At the r²SCAN level, a Mg-on-In substitution in Sc3PtAu2In3 in P31m (site fraction 1/9) shows a density of states within about 0.4 eV of the Fermi energy of 0.487 states/eV per atom. At the GGA-PBEsol level, MgZn2CdO4 in Pmmm shows a harmonic average of the effective mass of holes over crystal directions of 1.807 m0, a polycrystalline shear modulus in the Voigt-Reuss-Hill approximation of 70.88 GPa, a Young's modulus (Voigt–Reuss–Hill average) of 186.3 GPa, a highest Gamma-point phonon wavenumber of the calculated cell of 540.0 cm⁻¹, a Poisson's ratio νH in the Hill approximation of 0.314 and a vL (polycrystal) of 6.328 km s⁻¹. At the r²SCAN level, Sc6N5 in C2/m shows a volume of 12.6 Å³ per atom. According to HSE, a Mn-on-Ge substitution in thortveitite-type indium digermanate in C2/m (site fraction 1/6) has a calculated largest spacing between adjacent energy levels near the Fermi level of 2.626 eV, a calculated E_LUMO − E_HOMO of 2.626 eV, a net μ_spin per cell of 3 μB and a highest spin moment of any atom of 2.539 μB. When undoped In2Ge2O7 (C2/m) is measured, the band gap is 4.43 eV. According to r²SCAN, Mg3TiCoRh3 in I2_12_12_1 has a volume of 14.2 Å³ per atom. According to HSE, a neutral vacant Se site (next to 1 Ag and 3 Mo) in Mo6AgSe8 Chevrel phase (supercell of 30 atoms) has a density of states within about 0.4 eV of the Fermi energy of 0.442 states/eV per atom. At the vdW-DF2 level, a neutral Zn antisite on the La site in Mg8LaZn4 in I4/mmm (supercell of 52 atoms) shows a density of states within about 0.4 eV of the Fermi energy of 0.416 states/eV per atom. According to PET-OMat-S (machine-learned potential), RhNi4 in I4/m has an incompressibility of 205 GPa. At the WC level, the (001) surface of Zn2ZrF8 in C2/m (8.5 Å film) (remark: doubtful: it includes the strain energy of another functional's geometry) shows a surface energy of 0.19 J/m^2. According to PET-MAD-S 1.6 (machine-learned potential), NbRhP in Pnma has an incompressibility of 205 GPa. According to HSE12s, the (010) surface of AgCdInSe3 in Cm (d_slab = 4.3 Å) has a conduction band minimum below the vacuum level of 3.70 eV. At the rev-vdW-DF2 level, the (100) surface of Pd5In2Ge in Pbam (11.2 Å film) (remark: doubtful: it includes the strain energy of another functional's geometry) shows a surface energy of 1.14 J/m^2. At the optPBE-vdW level, neutral interstitial Hf in Hf6FeGe2 in P31m (27-atom cell, μi = μi(pure element)) (remark: doubtful: it includes the strain energy of another functional's geometry) shows an E_form of 3.69 eV. According to r²SCAN, GeTi3O8 in P2/m has a lattice constant a of 4.560 Å, a b lattice parameter of 2.935 Å, a c-axis lattice parameter of 9.134 Å and a ∠(a, c) of the conventional cell of 90.26 °. According to LDA, InCrO2 in R-3m (remark: doubtful) has a density of states within about 0.2 eV of the Fermi energy of 0.263 states/eV per atom. At the MACE-MPA-0 (machine-learned potential) level, Pd3In in P63/mmc (remark: without LO-TO splitting) shows a maximum zone-center phonon frequency (no LO-TO splitting) of 188 cm⁻¹.